Cu2SO4 in C2/c was studied in r2SCAN meta-GGA, where its ⟨V_Bader⟩(Cu) equals 14.8 Å³, its ⟨V_Bader⟩(S) equals 3.5 Å³ and its ⟨V_Bader⟩(O) equals 14.3 Å³.
monoclinic C6H6N2O2S in P2_1/c was studied in r2SCAN+rVV10, where its ⟨V_Bader⟩(C) equals 8.6 Å³, its ⟨V_Bader⟩(H) equals 4.9 Å³, its ⟨V_Bader⟩(O) equals 17.6 Å³, its ⟨V_Bader⟩(N) equals 14.6 Å³ and its ⟨V_Bader⟩(S) equals 24.1 Å³.
Within r2SCAN meta-GGA, orthorhombic Ti3 V13 in Amm2 is found to have a ⟨V_Bader⟩(Ti) of 12.4 Å³ and a ⟨V_Bader⟩(V) of 15.0 Å³.
rhombohedral Ag1 Sb1 Sn2 in R-3m was studied in r2SCAN+rVV10, where its ⟨V_Bader⟩(Ag) equals 22.6 Å³, its ⟨V_Bader⟩(Sn) equals 24.9 Å³ and its ⟨V_Bader⟩(Sb) equals 30.5 Å³.
Within r2SCAN+rVV10, triclinic C18H30CoN8O10 in P-1 is found to have a ⟨V_Bader⟩(Co) of 9.3 Å³, a ⟨V_Bader⟩(C) of 8.6 Å³, a ⟨V_Bader⟩(O) of 16.5 Å³, a ⟨V_Bader⟩(N) of 14.4 Å³ and a ⟨V_Bader⟩(H) of 4.2 Å³.
Within r2SCAN meta-GGA, trigonal Cu3 Hf4 Ir2 in P-3m1 is found to have a ⟨V_Bader⟩(Hf) of 13.9 Å³, a ⟨V_Bader⟩(Ir) of 25.3 Å³ and a ⟨V_Bader⟩(Cu) of 15.5 Å³.
Within r2SCAN meta-GGA, monoclinic Cs3 H1 O8 Se2 in C2/m is found to have a ⟨V_Bader⟩(Cs) of 35.4 Å³, a ⟨V_Bader⟩(H) of 1.2 Å³, a ⟨V_Bader⟩(Se) of 8.6 Å³ and a ⟨V_Bader⟩(O) of 18.2 Å³.
BaRhIn4 in Cmcm was studied in r2SCAN meta-GGA, where its ⟨V_Bader⟩(Ba) equals 26.8 Å³, its ⟨V_Bader⟩(Rh) equals 23.0 Å³ and its ⟨V_Bader⟩(In) equals 26.2 Å³.
BaRhSn in P21/c was studied in r2SCAN meta-GGA, where its ⟨V_Bader⟩(Ba) equals 29.0 Å³, its ⟨V_Bader⟩(Rh) equals 27.1 Å³ and its ⟨V_Bader⟩(Sn) equals 31.8 Å³.
Within r2SCAN meta-GGA, orthorhombic Au4 Pd1 Pt1 in Amm2 is found to have a ⟨V_Bader⟩(Pd) of 15.3 Å³, a ⟨V_Bader⟩(Pt) of 17.0 Å³ and a ⟨V_Bader⟩(Au) of 17.0 Å³.
Within r2SCAN meta-GGA, hexagonal Ga3 Ir1 La3 Sn2 in P-62m is found to have a ⟨V_Bader⟩(La) of 23.5 Å³, a ⟨V_Bader⟩(Ir) of 25.9 Å³, a ⟨V_Bader⟩(Ga) of 20.2 Å³ and a ⟨V_Bader⟩(Sn) of 33.1 Å³.
tetragonal Al4 Ca1 W2 in I4/mmm was studied in r2SCAN meta-GGA, where its ⟨V_Bader⟩(Ca) equals 12.7 Å³, its ⟨V_Bader⟩(W) equals 25.9 Å³ and its ⟨V_Bader⟩(Al) equals 14.1 Å³.
Within r2SCAN+rVV10, monoclinic K2 Pa1 S4 Y1 in P2/m is found to have a ⟨V_Bader⟩(K) of 20.5 Å³, a ⟨V_Bader⟩(Y) of 14.8 Å³, a ⟨V_Bader⟩(Pa) of 21.6 Å³ and a ⟨V_Bader⟩(S) of 32.1 Å³.
trigonal Ba1 Br6 Dy1 Rb1 in P-31c was studied in r2SCAN+rVV10, where its ⟨V_Bader⟩(Rb) equals 29.6 Å³, its ⟨V_Bader⟩(Ba) equals 29.0 Å³, its ⟨V_Bader⟩(Dy) equals 15.9 Å³ and its ⟨V_Bader⟩(Br) equals 44.8 Å³.
Within r2SCAN meta-GGA, orthorhombic Rh6 Sc5 Zn1 in Immm is found to have a ⟨V_Bader⟩(Sc) of 9.8 Å³, a ⟨V_Bader⟩(Rh) of 21.5 Å³ and a ⟨V_Bader⟩(Zn) of 13.0 Å³.
Within r2SCAN meta-GGA, orthorhombic ordered Sr0.25Ca0.75Si in Pmm2 is found to have a ⟨V_Bader⟩(Sr) of 20.4 Å³, a ⟨V_Bader⟩(Ca) of 15.4 Å³ and a ⟨V_Bader⟩(Si) of 32.9 Å³.
Within r2SCAN meta-GGA, double perovskite Sr2ScReO6 is found to have a ⟨V_Bader⟩(Sr) of 16.1 Å³, a ⟨V_Bader⟩(Sc) of 8.1 Å³, a ⟨V_Bader⟩(Re) of 10.0 Å³ and a ⟨V_Bader⟩(O) of 13.0 Å³.
Within r2SCAN meta-GGA, monoclinic Fe1 Si1 Ta1 in P2_1/m is found to have a ⟨V_Bader⟩(Ta) of 14.0 Å³, a ⟨V_Bader⟩(Fe) of 11.9 Å³ and a ⟨V_Bader⟩(Si) of 15.0 Å³.
Within r2SCAN meta-GGA, tetragonal Al3 Cu1 Ti12 in P4/mmm is found to have a ⟨V_Bader⟩(Ti) of 14.4 Å³, a ⟨V_Bader⟩(Cu) of 21.5 Å³ and a ⟨V_Bader⟩(Al) of 22.3 Å³.
Within r2SCAN meta-GGA, cubic Ge6 Ir7 La4 in Im-3m is found to have a ⟨V_Bader⟩(La) of 18.6 Å³, a ⟨V_Bader⟩(Ir) of 20.8 Å³ and a ⟨V_Bader⟩(Ge) of 16.5 Å³.
Within r2SCAN+rVV10, tetragonal C28H32ClCuN8S4 in I-4 is found to have a ⟨V_Bader⟩(N) of 15.9 Å³, a ⟨V_Bader⟩(H) of 5.5 Å³, a ⟨V_Bader⟩(Cu) of 12.8 Å³, a ⟨V_Bader⟩(C) of 11.1 Å³, a ⟨V_Bader⟩(S) of 31.1 Å³ and a ⟨V_Bader⟩(Cl) of 33.4 Å³.
Within r2SCAN meta-GGA, Ca2GaAl in Cmcm is found to have a ⟨V_Bader⟩(Ca) of 15.9 Å³, a ⟨V_Bader⟩(Ga) of 37.5 Å³ and a ⟨V_Bader⟩(Al) of 28.9 Å³.
orthorhombic Ba2 F1 H3 in Pmc2_1 was studied in r2SCAN meta-GGA, where its ⟨V_Bader⟩(Ba) equals 26.1 Å³, its ⟨V_Bader⟩(H) equals 12.9 Å³ and its ⟨V_Bader⟩(F) equals 16.4 Å³.
Within r2SCAN meta-GGA, K2ZnP4O12 in Cc is found to have a ⟨V_Bader⟩(K) of 20.1 Å³, a ⟨V_Bader⟩(Zn) of 8.9 Å³, a ⟨V_Bader⟩(P) of 2.9 Å³ and a ⟨V_Bader⟩(O) of 16.1 Å³.
Within r2SCAN meta-GGA, rhombohedral Ag1 Pt3 Y4 in R-3m is found to have a ⟨V_Bader⟩(Y) of 15.0 Å³, a ⟨V_Bader⟩(Pt) of 29.7 Å³ and a ⟨V_Bader⟩(Ag) of 24.7 Å³.
Within r2SCAN+rVV10, orthorhombic Cd1 Cl3 H3 O1 in Pnma is found to have a ⟨V_Bader⟩(Cd) of 16.4 Å³, a ⟨V_Bader⟩(O) of 17.4 Å³, a ⟨V_Bader⟩(H) of 1.7 Å³ and a ⟨V_Bader⟩(Cl) of 30.9 Å³.
Lu3Al5O12 garnet was studied in r2SCAN meta-GGA, where its ⟨V_Bader⟩(Lu) equals 11.3 Å³, its ⟨V_Bader⟩(Al) equals 3.4 Å³ and its ⟨V_Bader⟩(O) equals 13.3 Å³.
Within r2SCAN meta-GGA, Ti2MoSn in P4/mmm is found to have a ⟨V_Bader⟩(Ti) of 11.3 Å³, a ⟨V_Bader⟩(Mo) of 21.6 Å³ and a ⟨V_Bader⟩(Sn) of 24.7 Å³.
Within r2SCAN+rVV10, tetragonal Sb5 Sn1 Y8 in I-4 is found to have a ⟨V_Bader⟩(Y) of 18.1 Å³, a ⟨V_Bader⟩(Sn) of 41.2 Å³ and a ⟨V_Bader⟩(Sb) of 40.8 Å³.
hexagonal C2 Hf4 S1 Si1 in P-6m2 was studied in r2SCAN meta-GGA, where its ⟨V_Bader⟩(Hf) equals 12.6 Å³, its ⟨V_Bader⟩(Si) equals 23.0 Å³, its ⟨V_Bader⟩(C) equals 14.1 Å³ and its ⟨V_Bader⟩(S) equals 20.0 Å³.
Within r2SCAN+U+rVV10, tetragonal Ag2 Br4 Co1 in I-42m is found to have a ⟨V_Bader⟩(Ag) of 21.6 Å³, a ⟨V_Bader⟩(Co) of 13.1 Å³ and a ⟨V_Bader⟩(Br) of 32.0 Å³.
Ca3Ni2Zn2P4 in P-3m1 was studied in r2SCAN meta-GGA, where its ⟨V_Bader⟩(Ca) equals 13.3 Å³, its ⟨V_Bader⟩(Ni) equals 16.6 Å³, its ⟨V_Bader⟩(Zn) equals 13.4 Å³ and its ⟨V_Bader⟩(P) equals 25.1 Å³.